DFT results

At the DFT (LDA) level, a bilayer of BiTeCl (Cl-Bi-Te from the bottom) on BiTeCl (Te-Bi-Cl from the bottom) in AbC AcB stacking (registry given bottom first, anions in caps) (remark: not checked against measurements) shows a valence band edge referenced to the upper vacuum level of -6.027 eV and a conduction band minimum relative to the top vacuum level of -4.349 eV.
At the PBEsol ΔSCF on r²SCAN+rVV10 geometries level, a C atom (in C2H6NSi; bonded to 3 H and N) of the adsorbed product of the step O-SiH(NMe2)2* → O-SiH(NMeCH2)* + HNMe2 (earlier: SiH(NMe2)3 binds at O-H and loses NMe2 as HNMe2) on amorphous SiO$_{2}$ surface with OH at an areal density of 4.1 nm⁻² (coverage 0.69 × 10¹⁴ cm⁻²) (remark: not checked against measurements; one small patch, and a learned potential made the glass; the surface is metastable, as it has a lower form; the product may have lower forms) shows an E$_{B}$(C 1s) − E$_{B}$(C 1s, C bonded to 3 H and N in gas-phase SiH(NMe2)3) of 0.22 eV.